First-principles data

[r2SCAN+U] monoclinic NpV2O6 (#12): sizes of spin moments (with spin-orbit coupling, Np) = 2.48 μB, sizes of spin moments (with spin-orbit coupling, V) = 0.85 μB, net spin moment (with spin-orbit coupling) = 4.87 μB per formula unit
[r2SCAN] tetragonal Fe5Ni2 (#139): resistivity times mean free path along worst axis = 14.5 ×10⁻¹⁶ Ω m², spin polarisation of current = 72 %
[r2SCAN] orthorhombic SrCuScTe2S (#63): energy above hull = 45 meV/atom, cohesive energy = 4.33 eV/atom, density = 5.36 g/cm³, formation energy with spin-orbit coupling = -1.459 eV/atom
[r2SCAN] orthorhombic caesium praseodymium sulfate (#52): electron mass (along a) = 1.7 m_e, electron mass (along c) = 25 m_e
[r2SCAN + spin-orbit coupling] orthorhombic Cs2Zn3S4 (#72): valence split off energy = 0.093 eV, valence spin splitting = 0.00 meV, valence spin splitting coefficient α = 0.00 eV Å, conduction spin splitting = 0.00 meV, conduction spin splitting coefficient α = 0.00 eV Å
[r2SCAN] tetragonal Ni5CuGa4 (#123): mean Bader basin volume (Ni) = 11.8 Å³, mean Bader basin volume (Cu) = 11.1 Å³, mean Bader basin volume (Ga) = 11.7 Å³
[r2SCAN] tetragonal Y2RuGa4Ge2 (#139): states at the Fermi level per eV per atom of its element (Y 4d) = 0.49, states at the Fermi level per eV per atom of its element (Ru 4d) = 0.46, states at the Fermi level per eV per atom of its element (Ga 4s) = 0.044, states at the Fermi level per eV per atom of its element (Ga 4p) = 0.26, states at the Fermi level per eV per atom of its element (Ge 4s) = 0.012, states at the Fermi level per eV per atom of its element (Ge 4p) = 0.30
[r2SCAN] hexagonal HfV6P4 (#187): electrons per atom (filled shells, Hf 5d) = 3.2, band centre from the Fermi level (filled shells, Hf 5d) = -3.28 eV, electrons per atom (filled shells, V 3d) = 4.1, band centre from the Fermi level (filled shells, V 3d) = -2.15 eV, electrons per atom (filled shells, P 3p) = 3.7, band centre from the Fermi level (filled shells, P 3p) = -4.83 eV
[r2SCAN+U] triclinic BaFe(SeO4)2 (#2): hole mass (at 3° from [110]) = 6.7 m_e
[r2SCAN] orthorhombic Sc3PdO (#63): field gradient Vzz (O) = 1.66 ×10²¹ V/m², field gradient's asymmetry (O) = 0.22, quadrupole coupling size (O) = 1.03 MHz, highest NQR line (O) = 0.306 MHz
[r2SCAN+U] triclinic MgFe3Cr2V(PO4)6 (#1): hole mass (at 7° from [101]) = 6.6 m_e, hole mass (at 15° from the normal to the ac plane) = 42 m_e
[r2SCAN+rVV10 shifted to the HSE06 gap] Cs2NaDyCl6 (Fm-3m): onset of direct absorption at 10 per μm = 6.92 eV, direct absorption at 589 nm = 0.00 per μm, efficiency of an ideal solar cell 0.5 μm thick by direct absorption = 0.0 %
[r2SCAN] tetragonal MnZn2Ge (#123): largest spin moment within a sphere = 3.65 μB
[r2SCAN] hexagonal LaPoF (#194): mean Bader basin volume (La) = 21.3 Å³, mean Bader basin volume (Po) = 42.2 Å³, mean Bader basin volume (F) = 12.9 Å³
[r2SCAN] tetragonal Y2MgPt3Ge4 (#115): absorption of a small sphere in water (400 to 700 nm) = 17 μm²/μm³, absorption of a small sphere in water (700 to 1350 nm) = 7.9 μm²/μm³
[r2SCAN+U] monoclinic LiWP2O7 (#4): electrons per atom (filled shells, W 5d) = 3.9, band centre from the valence band top (filled shells, W 5d) = -2.64 eV, electrons per atom (filled shells, P 3p) = 1.0, band centre from the valence band top (filled shells, P 3p) = -7.26 eV, electrons per atom (filled shells, O 2p) = 4.9, band centre from the valence band top (filled shells, O 2p) = -5.05 eV